GeH3BCl5NSi [P21/m] (at 2 GPa) was studied in HSE12, where its calculated energy gap equals 6.52 eV.

Within revTPSS, CsRb2AsO4 [I-42m] (remark: doubtful) is found to have a direction-averaged hole mass mh (harmonic mean) of 4.415 m_e.

Within r²SCAN, La12Zn3Al [P4/mmm] is found to have a formation energy of -0.12 eV atom⁻¹.

Within r²SCAN, wurtzite GaAs [P63mc] (-3% biaxial strain in the (11-20) plane) is found to have a calculated minimum direct energy gap of 0.761 eV. Experiment gives unstrained GaAs (cubic, F-43m) a band gap of 1.42 eV (direct).